Formula & Space group & System & lab value & Functional & Remark & Ionization potential [eV] \\
\hline
tetragonal Sr2Cu3O4Br2 (1 1 2) & I4/mmm, tetragonal & top layer Sr, then CuO2Br2, from the bulk band edges & - & r2SCAN & - & 3.79 \\
orthorhombic BaVO3Cl (0 0 1) & Pnma, orthorhombic & top layer O, then BaO2, from the bulk band edges & - & HSE06 & - & 7.78 \\
monoclinic Ti3Sn5S12 (0 0 1) & Pm, monoclinic & top layer S, then Sn, from the bulk band edges & - & r²SCAN+rVV10 & - & 5.45 \\
Sr3Cr2MoO9 & P-3m1 & (10-11) surface, ending in SrO over CrO2, SrO and MoO2, from the bulk band edges & - & r²SCAN+U & - & 4.32 \\
rhombohedral TiNb3O6 (21-34) & R-3, rhombohedral & top layer TiNb3O6, then TiNb3O6, from the bulk band edges & - & r²SCAN+U & - & 3.97 \\
chalcopyrite In0.5Ga0.5P (1 0 1) & - & top layer half a plane of P, then In, from the bulk band edges & - & HSE06 & - & 5.26 \\
FeTiO3 & P1 & (001) surface, ending in Fe over 3 O, from the bulk band edges & - & r²SCAN+U & - & 4.91 \\
monoclinic ZnSnSbP (0 0 1) & Cc, monoclinic & top layer half a plane of SbP, then ZnSn, from the bulk band edges & - & r²SCAN+rVV10 & - & 4.85 \\
monoclinic Na2Pd(NO3)4 (0 0 1) & P21/c, monoclinic & top layer half a plane of O, then O, N, O, half a plane of O and Na, from the bulk band edges & - & HSE06 & - & 8.57 \\
tetragonal ordered Hf0.5Zr0.5O2 (1 0 3) & I41md, tetragonal & top layer 2 O, then 2 Hf (out of Hf3Zr), 2 O, 2 O and 2 O, from the bulk band edges & - & r2SCAN & - & 8.34 \\
wurtzite gallium arsenide (21-30) & - & top layer GaAs, then GaAs, from the bulk band edges & GaAs (phase not stated): ionisation energy 5.47 eV (photothreshold) & HSE06 & - & 5.15 \\
rhombohedral KSmS2 (0001) & R-3m, rhombohedral & top layer half a plane of K, then S, from the bulk band edges & - & HSE06 & 4f levels left out & 2.68 \\
monoclinic Sr3MoO6 (0 0 1) & P21/c, monoclinic & top layer O, then 2 Sr, from the bulk band edges & - & HSE06 & - & 5.41 \\
BaZnO2 & Cmcm & (100) surface, ending in BaZnO2 over BaZnO2, from the bulk band edges & - & HSE06 & - & 4.93 \\
rhombohedral tin diselenide (SnSe2) & R-3m, rhombohedral & (10-17) surface plane, top layer Se, then Sn, from the bulk band edges & - & r²SCAN+rVV10 & - & 6.17 \\
monoclinic silicon pyrophosphate (0 0 1) & - & top layer O, then P, from the bulk band edges & - & r2SCAN & - & 11.16 \\
orthorhombic bismuth oxysulfide (Bi2O2S) & Pnnm, orthorhombic & (0 1 0) surface plane, top layer half a plane of S, then Bi, from the bulk band edges & - & HSE06 & - & 5.96 \\
orthorhombic rubidium tetrafluoroberyllate (Rb2BeF4) & Pnma, orthorhombic & (1 0 0) surface plane, top layer Rb, then F, from the bulk band edges & - & r2SCAN & - & 6.77 \\
monoclinic AgGaSeS (1 1 -1) & Cc, monoclinic & top layer Se, then Ga, from the bulk band edges & - & r2SCAN & - & 5.80 \\
monoclinic TlNdP2S7 (1 0 0) & P21/c, monoclinic & top layer Tl, then 2 S, from the bulk band edges & - & HSE06 & 4f levels left out & 6.42 \\
triclinic AgCu3In4Te8 (1 0 2) & P1, triclinic & top layer 2 Te, then AgCuIn2, from the bulk band edges & - & HSE06 & - & 5.22 \\
rhombohedral MgNi4O8 (10-14) & R-3m, rhombohedral & top layer half a plane of Ni, then 2 O, from the bulk band edges & - & HSE06 & - & 7.54 \\
rhombohedral MgIn2Se2S2 (0001) & R-3m, rhombohedral & top layer Se, then In, from the bulk band edges & - & HSE06 & - & 6.33 \\
tetragonal BaMn2P2 (0 0 1) & I4/mmm, tetragonal & top layer half a plane of Ba, then P, from the bulk band edges & - & HSE06 & The ionisation energy lies outside the usual range, so it may be wrong & 1.44 \\